First-principles data

Compound  Space group  Case  Method  Remark  Calculated bandgap [eV]  expt.
NdPt4B  P6/mmm  -  r2SCAN+rVV10  4f levels left out  0.0  -
RbTaO3  R-3  -  r²SCAN  -  5.0  -
Bi8GaB23S48  P1  -  HSE06  -  3.0  -
Nb12AlGe2Sb  Fm-3  -  r²SCAN  -  0.0  -
BaTaNbO6  P-1  -  DD-r2SCANH with spin-orbit coupling  -  4.9  -
TiTaO4I  Pmm2  -  HSE06  -  0.9  -
TlScO2  R-3m  -  HSE06  -  1.5  -
farringtonite Mg3(PO4)2  P2_1/c  -  HSE06  -  7.1  -
Li3NbO4  Pmmn  -  HSE06  -  5.0  -
NaCdBr3  R3c  -  HSE06  -  3.4  -
RbSbB2O6  Cc  -  G0W0 with spin-orbit coupling  -  6.0  -
Ra2BiNbO6  I4/m  start: r²SCAN  GW (G0W0@r2SCAN)  -  3.6  -
Cs2Sb2B2O7  P-3m1  -  HSE06  -  4.1  -
NaNdTi2O6  Pmc2_1  -  HSE06  4f levels left out  4.2  -
TiNiAs  Pnma  -  r²SCAN  -  0.0  -
CsCuMgTe2  Cccm  -  HSE06  -  2.7  -
Zr3InC  Pm-3m  -  PBEsol  -  0.0  -
CsTeF5  P1  -  r²SCAN  -  5.9  -
RbPtBr3  C2/m  -  HSE06  -  2.8  -
Na5AuBi2  P-6m2  -  HSE06  -  0.0  -
Li6SiO4Cl2  F-43m  -  r2SCAN+rVV10  -  6.2  -
K2Be2TeS4  C2/m  -  HSE06 with spin-orbit coupling  -  2.5  -
K4HfTiO6  Cm  -  r²SCAN  -  4.2  -
CaTaO2N  Cmc2_1  -  DD-r2SCANH with spin-orbit coupling  -  3.7  CaTaO2N (perovskite, Pnma): band gap = 2.4 eV